Within vdW-DF2, the neutral tellurium vacancy (V_Te) (next to 2 Bi and 4 In) in indium bismuth telluride (In3BiTe4) (I4/mmm, #139) (cell size N_atoms = 32) is found to have a D(E) averaged from about 0.4 eV below to about 0.4 eV above EF of 0.425 states/eV per atom.
Cd2MgSSe2 (Immm, #71) was studied in HSE06, where its volume equals 21.3 A^3/atom.
Within PBEsol, the (010) surface of ZrTaW2C4 (P21/m) (4.7 Å film) is found to have an electron work function of 4.22 eV.
Within PET-MAD-S 1.6 (machine-learned potential), the N2S2SiV2(11-20) surface (P-6m2, #187) (slab thickness = 7.5 Å) is found to have a surface energy σ of 1.49 J m⁻².
The neutral silicon vacancy (V_Si) (site 1 of 5) in C6MoSi5 (P3m1, #156) (cell size N_atoms = 48) was studied in GFN1-xTB (tight binding), where its D(E) averaged from about 0.4 eV below to about 0.4 eV above EF equals 0.278 states/eV per atom.
Within r2SCAN, the intermetallic LaRuSn3(100) surface (I4mm, #107) (slab thickness = 4.7 Å) is found to have a nearest-neighbor distance averaged over all atoms of 2.717 Å, a separation of the film's two opposite outermost atomic planes of 3.976 Å and a smallest interatomic separation of 2.585 Å.
Strontium substituting for uranium (Sr_U) in uranium rhenium boride (UReB3) (P6_3/mmc, #194) (1-in-6 replacement) was studied in HSE06, where its D(E) averaged from about 0.4 eV below to about 0.4 eV above EF equals 0.244 states/eV per atom.
Within PBEsol, intermetallic Ti2WCu (P4/mmm, #123) is found to have a θD^el of 339.1 K.